Calculated properties

HISS run on diamond cubic Si (Fd-3m), In on Si's site next to Zn on Si's site, net spin 1 μB at charge 0 and 0 μB at charge -1 (remark: this method missed its lab check) finished: acceptor ionization energy (-1/0) = 0.33 eV, transition level ε(-1/0) measured down from the CBM = 1.09 eV